In the lab, SrTiO3 (Pm-3m) shows a band gap of 3.2 eV (298 K). We ran PBEsol on strontium titanium oxide (SrTiO₃) (R3m) and found that its computed energy band gap is 1.91 eV. We ran PBE on CaAl2ZrO6 (P4/mmm) (on the lattice of SrAl2ZrO6) and found that its computed energy band gap is 1.71 eV. When Ga4N3As (P3m1) (-1.5% uniaxial strain along [1-100]) is calculated with GFN1-xTB (tight binding), the E_strained − E_unstrained is 1.149 meV atom⁻¹ and the uniaxial stress σ (positive in tension) is -1.590 GPa. We ran PBE on BaSrZrTiO6 (Pmm2) and found that its cell volume per atom is 14.1 Å³/atom. When TiC (cubic, Fm-3m) is measured, the density is 4.9 g/cm³. We ran r2SCAN on titanium(IV) carbide (TiC) (P6₃mc) and found that its ρ_calc is 4.179 g/cm^3, its average distance from each atom to its closest neighbor is 2.044 Å, its cell length a is 3.557 Å, its c lattice constant is 8.687 Å and its average distance from the Ti site to its 4 nearest neighbors is 2.074 Å. We ran WC on hafnium germanate (HfGeO₄) (P4̄m2) (P = 16 GPa) and found that its computed Eg (direct) is 1.284 eV. We ran r2SCAN on CaZn₂Pb₂ intermetallic (P4/nmm) (remark: doubtful: it includes the strain energy of another functional's geometry) and found that its E_form is -0.19 eV per atom. We ran PBEsol on hexagonal InGaO₃ (P6₃/mmc) (P = 6 GPa) (remark: without LO-TO splitting) and found that its highest-frequency Γ mode without LO–TO splitting is 681 cm⁻¹.